When an O atom (bonded to 1 In, 1 Ga and 2 Zn at 1.85 to 2.35 Å) in glassy InGaZnO4 (defect-free, melt-quenched sample 3) is calculated with LAK on r2SCAN geometries (remark: such values missed their lab check; a learned potential made the glass), the C_Q (e²qQ/h) of ¹⁷O is -2.68 MHz.